DFT results

Crystal; Case; Theory; Remark; Number of ruptured substrate bonds in the final configuration
Mo(110), with half a layer of O in threefold hollows (2×1); one impact of a neutral 15 eV Ar atom, incident along the normal, on a line that passes 0.97 Å from Mo 0.1 Å below the top and 1.70 Å from Mo at the top, slab at 0 K; r2SCAN molecular dynamics; "not checked against measurements; one trajectory, not a mean"; 0.00
one-layer-thick 2D MoS₂; one impact of a neutral 25 eV C atom, normal incidence, impact line 1.44 Å from one top S atom and 1.89 Å from another top S atom, slab at 0 K; r2SCAN molecular dynamics; "not checked against measurements; one trajectory, not a mean"; 0.00
β-Si₃N₄(0001) (6.0 NH₂, 6.0 NH per nm²) after NH₂ → F exchange at 4.0 per nm²; one impact of a neutral 25 eV Ar atom, 0 K slab, normal-incidence trajectory whose line lies 1.43 Å from F 0.2 Å under the top and 1.64 Å from H 0.8 Å under the top; r2SCAN molecular dynamics; "not checked against measurements; one trajectory, not a mean"; 0.00
TiN(100) surface without adsorbates; one impact of a neutral 35 eV Ar atom, incident along the surface normal, impact point 0.1 Å from the centre of the widest gap among the topmost atoms, path 1.40 Å from one top N and 1.58 Å from another top N, substrate at 0 K; RPBE molecular dynamics; "not checked against measurements; one trajectory, not a mean"; 0.00